First-principles data

## pristine Cu(111), C atom (bonded to 2 H, O and C; one of 4 alike) of intact adsorbed Si(OEt)4, surface coverage 0.67 nm⁻²
PBEsol ΔSCF on r²SCAN+rVV10 geometries results
remark: its lab check passed, but had no case like this
C 1s core-level binding energy relative to EF (calibrated against one experimental peak): 286.55 eV

## hydroxylated α-cristobalite SiO2(101) (single silanols, 4.9 OH/nm²), C atom (bonded to H, N and 2 C; one of 4 alike) of intact adsorbed bis(N,N'-diisopropylacetamidinato)magnesium, surface coverage 0.61 nm⁻²
r²SCAN ΔSCF on r²SCAN+rVV10 geometries results
remark: its lab check passed, but had no case like this; at best metastable, as a reacted form is lower
binding energy Eb of the carbon 1s level with respect to the vacuum level of the surface without adsorbates (calibrated to one measured line): 290.95 eV

## clean, distorted cubic TaN(100) surface, C atom (bonded to 2 H, C and Al, and to Ta of the surface; one of 2 alike) of intact adsorbed AlEt3, surface coverage 0.65 nm⁻²
RPBE ΔSCF on r²SCAN+rVV10 geometries results
remark: its lab check passed, but had no case like this; the thin slab distorts; the surface is metastable, as it has a lower form; the slab is probably too thin, so it may be 0.4 eV off
C 1s core-level binding energy relative to EF (calibrated against one experimental peak): 284.70 eV

## bare α-Al2O3 (0001) substrate, C atom (in C2H6ClSi; bonded to 3 H and Si; C-Si 1.88 Å) of reacted SiMe2Cl2 (split into C2H6ClSi (on O) and Cl (on Al)), surface coverage 0.73 nm⁻²
r²SCAN ΔSCF on r²SCAN+rVV10 geometries results
remark: its lab check passed, but had no case like this; other products may be lower
binding energy Eb of the carbon 1s level with respect to the vacuum level of the surface without adsorbates (calibrated to one measured line): 289.54 eV

## Si0.5Ge0.5(100) with every Si–Ge dimer saturated by OH (on Si) and H (on Ge), adjacent dimers in a row oppositely oriented, C atom (in C11H24N3Zr; bonded to 3 H and N; one of 6 alike) of reacted ZrCp(NMe2)3 (turned into C11H24N3Zr (with H from the slab, on O)), surface coverage 0.82 nm⁻²
PBEsol ΔSCF on r²SCAN+rVV10 geometries results
remark: its lab check passed, but had no case like this; one random arrangement of the alloy; other products may be lower
binding energy Eb of the carbon 1s level with respect to the vacuum level of the surface without adsorbates (calibrated to one measured line): 290.11 eV

## Si(100)-(2×1), with one OH and one H on each dimer, and every OH on the same side of the row, C atom (in a molecule with no bond to the surface; bonded to 2 H, N and C; one of 3 alike) of intact adsorbed NEt3, coverage 0.85 per nm²
r²SCAN ΔSCF on r²SCAN+rVV10 geometries results
remark: the surface is metastable, as it has a lower form
binding energy Eb of the carbon 1s level with respect to the vacuum level of the surface without adsorbates (calibrated to one measured line): 290.49 eV

## bare TiSi2 (001) substrate (C54 phase), C atom (bonded to O and Mo, and to 2 Si and Ti of the surface; one of 2 alike) of intact adsorbed Mo(CO)6, surface coverage 0.64 nm⁻²
r²SCAN ΔSCF on r²SCAN+rVV10 geometries results
remark: its lab check passed, but had no case like this; the thin slab distorts; the surface is metastable, as it has a lower form; at best metastable, as a reacted form is lower
C 1s core-level binding energy relative to EF (calibrated against one experimental peak): 284.16 eV

## surface-hydroxylated m-ZrO2(-111) (4.5 OH_br/nm²), C atom (bonded to H, 2 C and Ru; one of 7 alike) of intact adsorbed Ru(EtCp)2, surface coverage 0.75 nm⁻²
HSE06 ΔSCF on r²SCAN+rVV10 geometries results
remark: its lab check passed, but had no case like this
binding energy Eb of the carbon 1s level with respect to the vacuum level of the surface without adsorbates (calibrated to one measured line): 289.45 eV

## pristine (010) facet of Pnma NiSi (smallest lattice constant b), C atom (bonded to 3 H and C; one of 6 alike) of intact adsorbed W(NtBu)2(NMe2)2, surface coverage 0.44 nm⁻²
r²SCAN ΔSCF on r²SCAN+rVV10 geometries results
remark: its lab check passed, but had no case like this; the thin slab distorts; the surface is metastable, as it has a lower form; partly dissociated, with a bond stretched by over 18%; a charge-transfer final state, so the main line may lie higher
C 1s core-level binding energy relative to EF (calibrated against one experimental peak): 285.13 eV

## amorphous HfO2 with 6.7 F per nm², C atom (bonded to 3 H and C) of intact adsorbed EtOH, coverage 0.84 per nm²
HSE06 ΔSCF on r²SCAN+rVV10 geometries results
remark: its lab check passed, but had no case like this; one small patch, and a learned potential made the glass; the surface is metastable, as it has a lower form; a bond of the surface opens
binding energy Eb of the carbon 1s level with respect to the vacuum level of the surface without adsorbates (calibrated to one measured line): 290.88 eV

## non-crystalline Si2N2O with 1.7 NH2, 3.4 OH and 3.4 NH terminations per nm², C atom (bonded to 3 H and Al; one of 3 alike) of intact adsorbed AlMe3, surface coverage 0.85 nm⁻²
r²SCAN ΔSCF on r²SCAN+rVV10 geometries results
remark: its lab check passed, but had no case like this; one small patch, and a learned potential made the glass; the surface is metastable, as it has a lower form
binding energy Eb of the carbon 1s level with respect to the vacuum level of the surface without adsorbates (calibrated to one measured line): 287.87 eV

## pristine Co(0001), C atom (in CH3Al; bonded to 3 H and Al) of reacted AlMeCl2 (split into CH3Al (on Co) and 2 × Cl (on Co)), surface coverage 1.19 nm⁻²
RPBE ΔSCF on r²SCAN+rVV10 geometries results
remark: its lab check passed, but had no case like this; other products may be lower; the hole is probably overscreened in this small cell
C 1s core-level binding energy relative to EF (calibrated against one experimental peak): 283.59 eV

## Ir(111), with a quarter layer of O in fcc hollows (2×2), C atom (bonded to 3 H and C; C-C 1.53 Å) of intact adsorbed tBuNH2, coverage 0.98 per nm²
r²SCAN ΔSCF on r²SCAN+rVV10 geometries results
remark: its lab check passed, but had no case like this; the hole is probably overscreened in this small cell
C 1s core-level binding energy relative to EF (calibrated against one experimental peak): 284.93 eV

## bare InP(110), C atom (bonded to H and 2 O) of intact adsorbed HCOOH, coverage 0.68 per nm²
r²SCAN ΔSCF on r²SCAN+rVV10 geometries results
remark: its lab check passed, but had no case like this; less sure, as electrons probably drifted into a level that the hole pulls down
binding energy Eb of the carbon 1s level with respect to the vacuum level of the surface without adsorbates (calibrated to one measured line): 293.54 eV

## pristine Al(111), C atom (in CH3; bonded to 3 H, and to Al of the surface) of the adsorbed product of the step GaMe3 → GaMe2* + Me*, surface coverage 0.91 nm⁻²
r²SCAN ΔSCF on r²SCAN+rVV10 geometries results
remark: its lab check passed, but had no case like this; the product may have lower forms
C 1s core-level binding energy relative to EF (calibrated against one experimental peak): 283.08 eV

## (0001) surface of β-Si3N4 with NH2 and NH coverages of 6.0 and 6.0 nm⁻², C atom (in a molecule with no bond to the surface; bonded to H and 2 C; one of 4 alike) of intact adsorbed benzotriazole, surface coverage 0.67 nm⁻²
HSE06 ΔSCF on r²SCAN+rVV10 geometries results
remark: its lab check passed, but had no case like this
binding energy Eb of the carbon 1s level with respect to the vacuum level of the surface without adsorbates (calibrated to one measured line): 289.16 eV

## 0.25 ML O(hcp)/Ru(0001)-(2×2), C atom (in C8H20N2Si; bonded to 2 H, N and C; C-N 1.50 Å, C-C 1.52 Å; one of 2 alike) of reacted SiH2(NEt2)2 (split into C8H20N2Si (on O and Ru) and 2 × H (on Ru)), surface coverage 0.57 nm⁻²
RPBE ΔSCF on r²SCAN+rVV10 geometries results
remark: its lab check passed, but had no case like this; other products may be lower
C 1s core-level binding energy relative to EF (calibrated against one experimental peak): 285.41 eV

## pristine Rh(111), C atom (in C5H7O2; bonded to O and 2 C, and to Rh of the surface; one of 2 alike) of the adsorbed product of the step Cu(acac)2 → Cu(acac)* + acac*, surface coverage 1.01 nm⁻²
RPBE ΔSCF on r²SCAN+rVV10 geometries results
remark: its lab check passed, but had no case like this; the product may have lower forms
C 1s core-level binding energy relative to EF (calibrated against one experimental peak): 285.00 eV

## pristine In0.5Ga0.5As (110) facet, C atom (bonded to 3 H and O) of intact adsorbed MeOH, surface coverage 0.69 nm⁻²
HSE06 ΔSCF on r²SCAN+rVV10 geometries results
remark: its lab check passed, but had no case like this; the alloy is an ordered stand-in; less sure, as electrons probably drifted into a level that the hole pulls down
binding energy Eb of the carbon 1s level with respect to the vacuum level of the surface without adsorbates (calibrated to one measured line): 291.69 eV

## pristine Re(0001), C atom (in C3H9Si; bonded to 3 H and Si, and to Re of the surface) of the adsorbed product of the step SiMe3(NMe2) → SiMe3* + NMe2*, surface coverage 0.95 nm⁻²
PBEsol ΔSCF on r²SCAN+rVV10 geometries results
remark: its lab check passed, but had no case like this; the product may have lower forms
C 1s core-level binding energy relative to EF (calibrated against one experimental peak): 283.75 eV

## pristine W(110), C atom (in C2H5N; bonded to 2 H and N, and to 2 W of the surface) of the adsorbed product of the step NMe2* → MeN=CH2* + H* (earlier: NMe2 is adsorbed alone), surface coverage 0.88 nm⁻²
RPBE ΔSCF on r²SCAN+rVV10 geometries results
remark: its lab check passed, but had no case like this; the product may have lower forms
C 1s core-level binding energy relative to EF (calibrated against one experimental peak): 285.16 eV

## TiN(111) with a complete O monolayer at the would-be N positions and 1/3 ML of H bound to O, C atom (in C12H35HfN4; bonded to 3 H and N; one of 4 alike) of reacted Hf(NEtMe)4 (turned into C12H35HfN4 (with H3 from the slab, on O)), surface coverage 0.62 nm⁻²
RPBE ΔSCF on r²SCAN+rVV10 geometries results
remark: its lab check passed, but had no case like this; an idealized termination; other products may be lower; the hole is probably overscreened in this small cell
C 1s core-level binding energy relative to EF (calibrated against one experimental peak): 286.94 eV

## am-InGaZnO4 with a surface OH concentration of 6.9 per nm², C atom (bonded to 3 H and N; C-N 1.46 Å; one of 2 alike) of intact adsorbed Hf(NEtMe)4, surface coverage 0.43 nm⁻²
HSE06 ΔSCF on r²SCAN+rVV10 geometries results
remark: its lab check passed, but had no case like this; one small patch, and a learned potential made the glass; the surface is metastable, as it has a lower form; at best metastable, as a reacted form is lower
binding energy Eb of the carbon 1s level with respect to the vacuum level of the surface without adsorbates (calibrated to one measured line): 289.89 eV

## F-covered AlN(0001) (3 F per 4 topmost Al), C atom (bonded to H and 2 C) of intact adsorbed acetylacetone (enol), surface coverage 1.00 nm⁻²
r²SCAN ΔSCF on r²SCAN+rVV10 geometries results
remark: its lab check passed, but had no case like this; the slab has an unscreened polarization field; the slab's own field lowers the top's lines by roughly 0.55 eV against the substrate's; a bond of the surface opens
binding energy Eb of the carbon 1s level with respect to the vacuum level of the surface without adsorbates (calibrated to one measured line): 290.87 eV